DFT results

Zr₆Al₂GaC₃ (C2/m) by r²SCAN (remark: without LO-TO splitting) => highest zone-center phonon frequency 582 cm-1
Cd₄Bi₆O₁₃ (Amm2) by r²SCAN (remark: without LO-TO splitting) => highest zone-center phonon frequency 694 cm-1
SrPt₅ (P6/mmm), +1.2% biaxial strain in the (10-10) plane by r²SCAN (remark: without LO-TO splitting) => highest zone-center phonon frequency 206 cm-1
Ba₂BiNbO₆ (R3̄), -1% biaxial strain in the (0001) plane by GGA-PBEsol (remark: without LO-TO splitting) => highest zone-center phonon frequency 752 cm-1